We ran r²SCAN with a full core hole on an O atom (of a hydroxyl; neighbours Zn at 1.96 Å (which has 5 O), Ga at 2.10 Å (5 O), Zn at 2.40 Å (5 O); H at 0.973 Å; 0.97 Å from the defect) at interstitial H (charge +1; as a hydroxyl; nearest metals Zn at 2.4 Å, Ga at 2.7 Å, Zn at 2.8 Å, Ga at 2.8 Å and Zn at 2.9 Å) in InGaZnO₄ (amorphous, low density, 5.53 g/cm³) (remark: such values missed their lab check; a learned potential made the glass) and found that its oxygen K-edge absorption threshold shift ΔE relative to the same atom in the absence of the defect is 1.50 eV and its E_centroid(with defect) − E_centroid(without defect) for the same atom's O K-edge absorption is 0.48 eV.

We ran r²SCAN+rVV10 on polar orthorhombic (Pca21) ZrO2 with Ba on 6.25% of the cation sites and W on 6.25% of the cation sites (stress-free, one quasi-random Zr28Ba2W2O64 cell, uniform polarization reversal with the polar and spacer layers swapping roles) (remark: this method missed its lab check; real films switch at far lower fields) and found that its intrinsic E_c from the steepest slope of the path (forward) is 6.3 MV/cm and its ideal coercive field from the steepest point of the switching energy profile, backward is 8.8 MV/cm.

When pyridine adsorbed on β-Si3N4(0001) with 6.0 Si-H and 6.0 NH per nm² (coverage 0.67 per nm², intact) is calculated with rev-vdW-DF2//r²SCAN+rVV10 (remark: not checked against measurements), the adsorption energy, negative when adsorption is favourable is -0.46 eV.

When the reaction Zr-O + NH3 → Zr-NH2 + H-O of one molecule with one Zr-O bond in amorphous Zr2Al2O7 (at one 2.17 Å bond picked for a low transition state, with the attacked Zr bonded to 7 O, and the leaving O to 1 Al and 2 Zr at angles of 99° and 138° to the bond, in the product) is calculated with r²SCAN+rVV10 (remark: a learned potential made the glass; other bonds change too; the attacked bond doesn't fully break), the net Bader charge of the zirconium atom under attack is 2.65 e, the Bader charge q(O) of the leaving atom is -1.38 e, the AIM charge on the nitrogen atom from the reactant molecule is -1.49 e and the Bader effective charge of the H atom that undergoes transfer is 0.60 e.

When a free-standing (001) film of 6 cation layers cut from monoclinic (P21/c) HfO2 (2×1 cell, bare, doped with 1 N for O and 1 F for O per 53 Å² cell, dopants in the outermost cation layer) is calculated with r²SCAN+rVV10 (remark: not checked against measurements), the mean N–cation coordination number is 4, the average N bond length is 2.170 Å, the average Bader charge on the nitrogen atoms is -1.72 e, the mean F–cation coordination number is 2, the average F bond length is 2.240 Å and the average Bader charge on the fluorine atoms is -0.81 e.

We ran PBEsol ΔSCF on r²SCAN+rVV10 geometries on an N atom (bonded to 2 C and Ti; one of 2 alike) of intact adsorbed Ti(NMe2)4 on bare GaAs(110) (coverage 0.74 per nm²) (remark: not checked against measurements) and found that its N 1s core-level shift with respect to N bound to 2 C and Ti in gaseous Ti(NMe2)4 is 0.42 eV.

We ran optB88-vdW//rev-vdW-DF2 on the reaction SiH₂Cl₂* → SiHCl₂* + H* on Si-terminated CoSi₂(111) precovered with 3.4 acac per nm² (1.49 nm² cell, acac: acetylacetonate) (remark: the same calculation in rev-vdW-DF2 missed its lab check on clean surfaces' barriers; the layer has a lower arrangement that the search missed; the surface itself rearranges; counts from the reactant's rearranged layer; the top may be too high, as its layer is in a higher form than the reactant's) and found that its apparent activation energy relative to the gas-phase reactant is 0.29 eV.

We ran DD-PBE0 on interstitial H in amorphous Sn-Zn-O with an Sn/Zn atomic ratio of 1/2 (E_F at the CBM, referenced to ½H₂) (remark: a learned potential made the glass; not checked against measurements; some of its traps are shallow in r2SCAN, and may ionise in a larger cell) and found that its σ(E_f) over sites, q = -1 is 0.45 eV and its intersite standard deviation of the energy of formation at charge -1 (hydride centres only at charge -1) is 0.40 eV.

We ran r²SCAN on r²SCAN+rVV10 geometries on a Br atom (in Br2Ti; bonded to Ti; one of 2 alike) of the adsorbed product of the step O-H* + O-TiBr3* → (O)2TiBr2* + HBr (earlier: TiBr4 binds at O-H and loses Br as HBr) on amorphous SiO₂ with 4.1 OH groups/nm² (θ = 0.69 nm⁻²) (remark: one small patch, and a learned potential made the glass; the surface is metastable, as it has a lower form; the product may have lower forms) and found that its ground-state partial charge on Br from Bader analysis is -0.51 e, its QTAIM charge of Br in the presence of the core hole, including the hole's charge is 0.16 e and its gain in QTAIM electron population of the adsorbate due to the core hole (exaggerates the charge transfer) is 0.22.

When Ga on Ti's site in rutile TiO2 (P42/mnm) (net spin 2 μB at charge +1 and 1 μB at charge 0) is calculated with HISS (remark: depends on the cell's size; the host also self-traps holes; such values missed their lab check), the vertical optical ionization energy, hole to the valence band, initial charge state +1 is 2.39 eV.

When silicon-site niobium (Nb_Si) in 4H-SiC (4H polytype, charge -1, spin 1, on the quasi-cubic site of Si, about C3v symmetry, nucleus: Si with 4 C at 1.83 to 1.90 Å, 3.13 Å from the atom with the most spin, mean of 6 alike) is calculated with r²SCAN on HSE06 geometries (remark: the isotropic part lacks core polarization), the ²⁹Si a_iso is -25.4 MHz and the ²⁹Si anisotropic hyperfine parameter b (with A∥ = a + 2b) is -1.15 MHz.

We ran LAK on r²SCAN geometries on a Zn atom (bonded to 4 O; 2.66 Å from the defect) at an O vacancy (charge +2; the missing O was bonded to 3 Zn; nearest metals Zn at 2.1 Å, Zn at 2.7 Å, Zn at 2.7 Å, Ga at 3.2 Å and Zn at 3.3 Å) in amorphous Ga-Zn oxide (Ga:Zn = 1:2) (remark: such values missed their lab check; a learned potential made the glass; includes a lasting rearrangement of the glass) and found that its ⁶⁷Zn NMR quadrupolar coupling parameter C_Q is -24.3 MHz.

We ran r²SCAN on r²SCAN+rVV10 geometries on a surface Al atom (bonded to H and 3 N; 0.1 Å above the adsorbate-free surface's top heavy atom) beside reacted SiH3(NMe2) (split into C2H8NSi (on Al and N) and H (on Al)) on bare AlN(10-10) (coverage 1.08 per nm²) (remark: other products may be lower) and found that its ground-state partial charge on Al from Bader analysis is 2.36 e and its QTAIM charge of Al in the presence of the core hole, including the hole's charge is 2.54 e.

We ran r²SCAN molecular dynamics on the recoil ejection of O from the surface of fluorinated wurtzite ZnO(0001), with 5.6 bridging F per nm² (8.959 eV O recoil perpendicular to and away from the surface, site 1.69 Å below the outermost atom, 4 O–Zn surface bonds, cell area 1.08 nm², 0 K, one run) and found that its change in potential energy ΔU at t = 58.63 fs is 7.22 eV and its change in potential energy ΔU at t = 76.62 fs is 7.50 eV.

We ran ωB97M-V/SMD//B3LYP-D4 on the aqueous oxidation of the Ge-Si bond of GeH2(SiH3)-SiH3 (a cluster model of SiGe) by HO2⁻ (1 further explicit water, etchant at 1 mol/L, multistep oxidation) (remark: this method missed its lab check; with so few waters the barrier may be far off; ωB97M-V's barriers for Ge and SiGe are far above those from measured etch rates) and found that its implicit solvation contribution to the free energy barrier at 25 °C is 4.0 kJ/mol, its ZPE correction to the activation free energy at 25 °C is -3.8 kJ/mol and its ΔH_therm contribution to ΔG‡(25 °C) is -2.0 kJ/mol.

We ran ωB97M-V//ωB97X-D3(BJ) on the gas-phase dissociative electron attachment e⁻ + Pt(CO)2(NCMe) → Pt(CO)2⁻ + MeCN (NCMe: acetonitrile) (remark: not checked against measurements) and found that its thermochemical reaction threshold ΔE(0 K) is -0.40 eV.